Computed values

* Ti₃N in R3̄c: DFT (PBEsol) c33 290.5 GPa, c44 88.66 GPa, ν_H 0.282, longitudinal sound speed in the polycrystalline material 7.596 km s⁻¹, polycrystalline shear wave velocity 4.188 km s⁻¹, Debye temperature from elastic wave velocities 584.6 K
* ScPd₂InGa₂ in P3̄m1: DFT (PBEsol) c33 133.3 GPa, c44 23.57 GPa, ν_H 0.370, longitudinal sound speed in the polycrystalline material 4.238 km s⁻¹, polycrystalline shear wave velocity 1.927 km s⁻¹, Debye temperature from elastic wave velocities 252.3 K
* MnAlSi in I4mm: DFT (PBEsol) c33 288.9 GPa, c44 195.2 GPa, ν_H 0.186, longitudinal sound speed in the polycrystalline material 8.557 km s⁻¹, polycrystalline shear wave velocity 5.316 km s⁻¹, Debye temperature from elastic wave velocities 764.2 K
* CaMg₃Ge₈ in R3̄m: DFT (PBEsol) c33 86.34 GPa, c44 23.64 GPa, ν_H 0.273, longitudinal sound speed in the polycrystalline material 4.579 km s⁻¹, polycrystalline shear wave velocity 2.557 km s⁻¹, Debye temperature from elastic wave velocities 305.4 K
* RbGdIn₂I₆ in R3: r2SCAN meta-GGA c33 10.79 GPa, c44 4.43 GPa, maximum local spin moment 7.034 Bohr magnetons, ν_H 0.419, longitudinal sound speed in the polycrystalline material 1.762 km s⁻¹, polycrystalline shear wave velocity 0.659 km s⁻¹
* Cs₅AuO₂S in P4/mmm: DFT (PBEsol) c33 56.20 GPa, c44 4.67 GPa, ν_H 0.342, longitudinal sound speed in the polycrystalline material 2.639 km s⁻¹, polycrystalline shear wave velocity 1.295 km s⁻¹, Debye temperature from elastic wave velocities 131.7 K
* IrNiSn₄ in P4/mmm: HSE06 hybrid DFT c33 175.9 GPa, c44 35.75 GPa, ν_H 0.351, longitudinal sound speed in the polycrystalline material 4.068 km s⁻¹, polycrystalline shear wave velocity 1.950 km s⁻¹, Debye temperature from elastic wave velocities 238.3 K
* VB₃ in R3̄m: HSE06 hybrid DFT c33 258.4 GPa, c44 231.4 GPa, ν_H 0.206, longitudinal sound speed in the polycrystalline material 10.93 km s⁻¹, polycrystalline shear wave velocity 6.652 km s⁻¹, Debye temperature from elastic wave velocities 1085 K
* ZrHf2CuN in P4/mmm: DFT (PBEsol) c33 342.6 GPa, c44 71.93 GPa, ν_H 0.263, longitudinal sound speed in the polycrystalline material 5.242 km s⁻¹, polycrystalline shear wave velocity 2.973 km s⁻¹, Debye temperature from elastic wave velocities 387.6 K
* In5Ga2Sb7 in R3m: DFT (PBEsol) c33 85.54 GPa, c44 19.92 GPa, ν_H 0.287, empirically predicted hardness H_V 3.353 GPa, longitudinal sound speed in the polycrystalline material 3.627 km s⁻¹, polycrystalline shear wave velocity 1.983 km s⁻¹
* Ta₄GeSi₇ in P4mm: DFT (PBEsol) c33 416.2 GPa, c44 195.0 GPa, ν_H 0.185, longitudinal sound speed in the polycrystalline material 6.436 km s⁻¹, polycrystalline shear wave velocity 4.001 km s⁻¹, Debye temperature from elastic wave velocities 537.6 K
* InGa₄As₂Sb₃ in R3m: DFT (PBEsol) c33 110.9 GPa, c44 27.73 GPa, ν_H 0.264, empirically predicted hardness H_V 4.661 GPa, longitudinal sound speed in the polycrystalline material 4.169 km s⁻¹, polycrystalline shear wave velocity 2.362 km s⁻¹
* K3HF2 in P-3m1: DFT-LDA c33 49.14 GPa, c44 23.24 GPa, ν_H 0.268, longitudinal sound speed in the polycrystalline material 4.839 km s⁻¹, polycrystalline shear wave velocity 2.724 km s⁻¹, Debye temperature from elastic wave velocities 343.9 K
* Rb₂Na₂SeTe in P4mm: DFT (PBEsol) c33 29.80 GPa, c44 9.09 GPa, ν_H 0.275, longitudinal sound speed in the polycrystalline material 3.045 km s⁻¹, polycrystalline shear wave velocity 1.696 km s⁻¹, Debye temperature from elastic wave velocities 174.7 K
* Nb₅As₂P₃ in P6̄m2: DFT (PBEsol) c33 391.1 GPa, c44 191.8 GPa, ν_H 0.245, longitudinal sound speed in the polycrystalline material 6.878 km s⁻¹, polycrystalline shear wave velocity 3.995 km s⁻¹, Debye temperature from elastic wave velocities 521.8 K
* SrFePtP2 in I-4m2: DFT (PBEsol) c33 107.5 GPa, c44 28.13 GPa, ν_H 0.300, longitudinal sound speed in the polycrystalline material 4.542 km s⁻¹, polycrystalline shear wave velocity 2.429 km s⁻¹, Debye temperature from elastic wave velocities 312.1 K
* BaPd2Ge in R-3m: DFT (PBEsol) c33 92.63 GPa, c44 12.48 GPa, ħω_p (directional average) 5.720 eV, intraband plasma frequency ω_p (E ∥ ab) 6.864 eV, bare c-axis plasma frequency ω_p,c 1.987 eV, directionally averaged resistivity–mean free path product 11.44 10⁻¹⁶ Ω m²
* Nb₃TiCN₃ in P4mm: DFT (PBEsol) c33 694.9 GPa, c44 122.4 GPa, ν_H 0.265, longitudinal sound speed in the polycrystalline material 8.559 km s⁻¹, polycrystalline shear wave velocity 4.840 km s⁻¹, Debye temperature from elastic wave velocities 734.9 K
* SrSb₂HfO₆ in R3: DFT (PBEsol) c33 21.68 GPa, c44 15.71 GPa, ν_H 0.224, longitudinal sound speed in the polycrystalline material 2.945 km s⁻¹, polycrystalline shear wave velocity 1.756 km s⁻¹, Debye temperature from elastic wave velocities 225.3 K
* SrCuBiF in P4/nmm: DFT (PBEsol) c33 67.51 GPa, c44 31.26 GPa, ν_H 0.328, longitudinal sound speed in the polycrystalline material 3.293 km s⁻¹, polycrystalline shear wave velocity 1.668 km s⁻¹, Debye temperature from elastic wave velocities 201.2 K
* Zr₃Ga in P6₃/mmc: HSE06 hybrid DFT c33 201.9 GPa, c44 59.88 GPa, ν_H 0.291, longitudinal sound speed in the polycrystalline material 4.989 km s⁻¹, polycrystalline shear wave velocity 2.708 km s⁻¹, Debye temperature from elastic wave velocities 327.8 K
* Cd₄HgSeTe₄ in I4̄m2: DFT (PBEsol) c33 53.37 GPa, c44 19.96 GPa, ν_H 0.352, longitudinal sound speed in the polycrystalline material 3.159 km s⁻¹, polycrystalline shear wave velocity 1.511 km s⁻¹, Debye temperature from elastic wave velocities 157.8 K
* RbKCaH₄ in I4mm: BEEF-vdW c33 34.80 GPa, c44 11.99 GPa, ν_H 0.209, longitudinal sound speed in the polycrystalline material 4.387 km s⁻¹, polycrystalline shear wave velocity 2.660 km s⁻¹, Debye temperature from elastic wave velocities 315.9 K
* SrPdP in I41md: DFT (PBEsol) c33 165.2 GPa, c44 39.31 GPa, ν_H 0.309, longitudinal sound speed in the polycrystalline material 4.787 km s⁻¹, polycrystalline shear wave velocity 2.515 km s⁻¹, Debye temperature from elastic wave velocities 303.4 K